DFT results

[WC] Au3Ga [Pm-3m, no. 221]: average DOS within approximately ±0.2 eV of the Fermi level = 0.376 states/eV per atom, mean Fermi speed = 9.035 10⁵ m/s
[r²SCAN+D3(BJ)] HgSnSe3 [P3m1], +1.2% uniaxial strain along [11-20]: average DOS within approximately ±0.2 eV of the Fermi level = 0.454 states/eV per atom
[GGA-PBE] CrNbCSi [R3m, no. 160], (0001) biaxial strain, ε = -1.6%: average DOS within approximately ±0.2 eV of the Fermi level = 0.890 states/eV per atom, mean Fermi speed = 2.723 10⁵ m/s, spin polarization near the Fermi level = -16.14 %, largest on-site spin moment = 0.384 μB
[PW91] RuCoPdNi [Pmmm, no. 47]: average DOS within approximately ±0.2 eV of the Fermi level = 1.368 states/eV per atom, mean Fermi speed = 2.601 10⁵ m/s, spin polarization near the Fermi level = -16.58 %, largest on-site spin moment = 1.815 μB
[GGA-PBEsol] La2RuNiO6 [P4/mmm]: average DOS within approximately ±0.2 eV of the Fermi level = 0.509 states/eV per atom, spin polarization near the Fermi level = 4.54 %
[GGA-PBEsol] VGa3 [Pm-3n, no. 223], at p = 10 GPa (remark: not the ground state; doubtful): average DOS within approximately ±0.2 eV of the Fermi level = 0.830 states/eV per atom, spin polarization near the Fermi level = 59.37 %, largest on-site spin moment = 0.383 μB
[r²SCAN+rVV10] NiPt3Si4 [Pm]: average DOS within approximately ±0.2 eV of the Fermi level = 0.266 states/eV per atom
[LDA] TiPtS2Se2 [P-3m1, no. 164], (0001) biaxial strain, ε = +2% (remark: doubtful): average DOS within approximately ±0.2 eV of the Fermi level = 0.316 states/eV per atom
[LDA] La2NiSiO6 [P4/mmm, no. 123]: average DOS within approximately ±0.2 eV of the Fermi level = 0.162 states/eV per atom, spin polarization near the Fermi level = -57.01 %
[GGA-PBE] GaH2F [P4/mmm, no. 123]: average DOS within approximately ±0.2 eV of the Fermi level = 0.062 states/eV per atom
[GGA-PBEsol] BaSrFeBiO6 [F-43m], at 2 GPa (remark: not the ground state; doubtful): average DOS within approximately ±0.2 eV of the Fermi level = 0.146 states/eV per atom, spin polarization near the Fermi level = -81.18 %
[GGA-PBE] CoCu2 [P-3m1, no. 164]: average DOS within approximately ±0.2 eV of the Fermi level = 0.739 states/eV per atom, mean Fermi speed = 4.025 10⁵ m/s, spin polarization near the Fermi level = -53.57 %, largest on-site spin moment = 1.523 μB
[GGA-PBEsol] NbRu [P4/mmm], -2.4% uniaxial strain along [110]: average DOS within approximately ±0.2 eV of the Fermi level = 1.146 states/eV per atom, mean Fermi speed = 4.748 10⁵ m/s, uniaxial stress (tension positive) = -4.015 GPa
[GGA-PBE] RhCo [Pm, no. 6]: average DOS within approximately ±0.2 eV of the Fermi level = 1.315 states/eV per atom, spin polarization near the Fermi level = -17.97 %, largest on-site spin moment = 1.845 μB
[GGA-PBE] CuFeOTe [P3m1, no. 156] (remark: not the ground state): average DOS within approximately ±0.2 eV of the Fermi level = 0.771 states/eV per atom, mean Fermi speed = 2.671 10⁵ m/s, spin polarization near the Fermi level = -61.99 %, largest on-site spin moment = 3.179 μB
[GGA-PBE] MnCoB2 [Amm2, no. 38]: average DOS within approximately ±0.2 eV of the Fermi level = 0.713 states/eV per atom, mean Fermi speed = 2.181 10⁵ m/s, spin polarization near the Fermi level = -37.31 %, largest on-site spin moment = 1.646 μB
[GGA-PBEsol] face-centered cubic niobium: average DOS within approximately ±0.2 eV of the Fermi level = 1.472 states/eV per atom, mean Fermi speed = 5.232 10⁵ m/s
[PW91] CrNbSe4, sheet, +1.2% biaxial strain in its plane: average DOS within approximately ±0.2 eV of the Fermi level = 0.282 states/eV per atom, spin polarization near the Fermi level = 20.71 %, largest on-site spin moment = 2.551 μB, E(ε) − E(0) = 1.572 meV/atom, avg. in-plane σ2D (tension > 0) = 0.700 N/m
[GGA-PBE] CsCl-type HfRu: average DOS within approximately ±0.2 eV of the Fermi level = 0.214 states/eV per atom, mean Fermi speed = 6.158 10⁵ m/s, Drude ħω_p (rms average over x, y and z) = 4.083 eV, ρ0λ averaged over transport directions = 23.53 10⁻¹⁶ Ω m²
[GGA-PBEsol] MnHfSi [P63/mmc, no. 194], in the unit cell of BeHfSi: average DOS within approximately ±0.2 eV of the Fermi level = 0.895 states/eV per atom, largest on-site spin moment = 0.000 μB
[TPSS] Pt6InBi [P4/mmm, no. 123]: average DOS within approximately ±0.2 eV of the Fermi level = 0.436 states/eV per atom
[revPBE+SOC] ordered Zr0.5Ti0.5Pb [Pmma, no. 51], uniaxial [100] strain of +3%: average DOS within approximately ±0.2 eV of the Fermi level = 0.534 states/eV per atom
[PBEsol+D3(BJ)] Sn6PbSi3 [Cm, no. 8], uniaxial [100] strain of -3%: average DOS within approximately ±0.2 eV of the Fermi level = 0.049 states/eV per atom
[RPBE] rock-salt HfC [Fm-3m]: average DOS within approximately ±0.2 eV of the Fermi level = 0.137 states/eV per atom
[PBE+D3(BJ)] BiVS4 [P-6m2, no. 187], +2.4% strain along the [11-20] axis, no transverse cell relaxation: average DOS within approximately ±0.2 eV of the Fermi level = 0.687 states/eV per atom, spin polarization near the Fermi level = -10.32 %, largest on-site spin moment = 0.941 μB, E(ε) − E(0) = 3.368 meV/atom, uniaxial stress (tension positive) = 2.274 GPa
[GGA-PBEsol] FeCo4 [C2/m], +2% uniaxial strain along [100]: average DOS within approximately ±0.2 eV of the Fermi level = 1.024 states/eV per atom, spin polarization near the Fermi level = -67.32 %, largest on-site spin moment = 2.490 μB, E(ε) − E(0) = 4.265 meV/atom, uniaxial stress (tension positive) = 6.399 GPa
[r²SCAN] AuLi [P63/mmc]: average DOS within approximately ±0.2 eV of the Fermi level = 0.241 states/eV per atom, mean Fermi speed = 8.031 10⁵ m/s
[r²SCAN] L21 MnCo2Si, at p = 7.5 GPa: average DOS within approximately ±0.2 eV of the Fermi level = 0.266 states/eV per atom, mean Fermi speed = 5.893 10⁵ m/s, spin polarization near the Fermi level = 99.95 %, largest on-site spin moment = 3.016 μB; vs experimental value: MnCo2Si (L21, Fm-3m) at ambient pressure: ordered moment 3.6 μB (for Mn)
[rVV10] Ti2TaW3 [P3m1, no. 156], (0001) in-plane biaxial strain of +1.6%, no out-of-plane cell relaxation: average DOS within approximately ±0.2 eV of the Fermi level = 1.155 states/eV per atom, E(ε) − E(0) = 12.52 meV/atom, average in-plane stress (tensile positive) = 7.177 GPa
[GGA-PBEsol] Si7C [P-43m, no. 215]: average DOS within approximately ±0.2 eV of the Fermi level = 0.062 states/eV per atom
[r²SCAN] PdFe5 [P-6m2, no. 187]: average DOS within approximately ±0.2 eV of the Fermi level = 0.972 states/eV per atom, spin polarization near the Fermi level = -71.23 %, largest on-site spin moment = 2.846 μB
[GGA-PBE] HfNbN2 [P-6m2]: average DOS within approximately ±0.2 eV of the Fermi level = 0.356 states/eV per atom, mean Fermi speed = 4.453 10⁵ m/s